{"compound": "monoclinic Tl2Np2HfS6", "space_group": "C2/m", "method": "DFT-HSE06", "calculated minimum direct energy gap [eV]": 1.99}
{"compound": "monoclinic double perovskite strontium gadolinium tantalate", "method": "DFT-r2SCAN", "site-projected magnetic moment of Gd [Bohr magnetons]": 6.84}